When TaTi2Co6 (C222) is calculated with MACE-MPA-0 (machine-learned potential), the V/N is 12.6 Å³ per atom.
When PtNiC (Fdd2) is calculated with GGA-PBE, the E_form is 0.44 eV atom⁻¹.
We ran GGA-PBE on SrMgOS (R3m) (at 8 GPa) and found that its lattice constant a is 3.589 Å, its lattice constant c is 17.64 Å, its density is 4.050 g/cm^3, its average nearest-neighbour interatomic distance is 2.438 Å, its minimum first-shell distance around Sr is 2.469 Å and its longest Sr–neighbour distance in the first coordination sphere is 2.469 Å.
When SbAlP2 (P-4m2) is calculated with MACE-MPA-0 (machine-learned potential) (remark: without LO-TO splitting), the highest Γ-point phonon frequency is 342 cm⁻¹.